When CeAuSn in P63/mmc is calculated with r²SCAN, the mean net atomic charge of Ce from Bader analysis is 1.56 e, the mean net atomic charge of Au from Bader analysis is -1.15 e and the mean net atomic charge of Sn from Bader analysis is -0.40 e.
When Gd4Ni2Zn3 in P2/m is calculated with r²SCAN, the mean net atomic charge of Gd from Bader analysis is 1.26 e, the mean net atomic charge of Ni from Bader analysis is -1.10 e and the mean net atomic charge of Zn from Bader analysis is -0.94 e.
When LaBiO₃ in P2₁/c is calculated with r²SCAN, the mean net atomic charge of La from Bader analysis is 2.11 e, the mean net atomic charge of Bi from Bader analysis is 1.85 e and the mean net atomic charge of O from Bader analysis is -1.32 e.
We ran r2SCAN+U on Ba₃CuRu₂O₉ in C2/m and found that its mean net atomic charge of Ba from Bader analysis is 1.60 e, its mean net atomic charge of Cu from Bader analysis is 1.30 e, its mean net atomic charge of Ru from Bader analysis is 2.06 e and its mean net atomic charge of O from Bader analysis is -1.14 e.
When MnCr2Ti3(PO4)6 in P1 is calculated with r2SCAN+U, the mean net atomic charge of Mn from Bader analysis is 1.63 e, the mean net atomic charge of Cr from Bader analysis is 1.60 e, the mean net atomic charge of Ti from Bader analysis is 2.48 e, the mean net atomic charge of P from Bader analysis is 3.90 e and the mean net atomic charge of O from Bader analysis is -1.49 e.
We ran r²SCAN on Fe₄RhIr in C2/m and found that its mean net atomic charge of Fe from Bader analysis is 0.40 e, its mean net atomic charge of Rh from Bader analysis is -0.62 e and its mean net atomic charge of Ir from Bader analysis is -0.97 e.
We ran r²SCAN on BaNiRhGe₂ in I4̄m2 and found that its mean net atomic charge of Ba from Bader analysis is 1.28 e, its mean net atomic charge of Ni from Bader analysis is -0.12 e, its mean net atomic charge of Rh from Bader analysis is -0.61 e and its mean net atomic charge of Ge from Bader analysis is -0.28 e.
We ran r²SCAN on PbPaF6 in Fm-3m and found that its mean net atomic charge of Pb from Bader analysis is 1.68 e, its mean net atomic charge of Pa from Bader analysis is 2.92 e and its mean net atomic charge of F from Bader analysis is -0.77 e.
When Sr₂MgAsP in Cmc2₁ is calculated with r2SCAN+rVV10, the mean net atomic charge of Sr from Bader analysis is 1.41 e, the mean net atomic charge of Mg from Bader analysis is 1.56 e, the mean net atomic charge of As from Bader analysis is -2.19 e and the mean net atomic charge of P from Bader analysis is -2.18 e.
When Pd₅IrTe₁₂ in C2/m is calculated with r2SCAN+rVV10, the mean net atomic charge of Pd from Bader analysis is -0.16 e, the mean net atomic charge of Ir from Bader analysis is -0.39 e and the mean net atomic charge of Te from Bader analysis is 0.10 e.
When LaZn₅Ga₇ in Imm2 is calculated with r²SCAN, the mean net atomic charge of La from Bader analysis is 1.40 e, the mean net atomic charge of Zn from Bader analysis is -0.04 e and the mean net atomic charge of Ga from Bader analysis is -0.17 e.
We ran r²SCAN on Gd₃Zn₁₁ in Immm and found that its mean net atomic charge of Gd from Bader analysis is 1.46 e and its mean net atomic charge of Zn from Bader analysis is -0.40 e.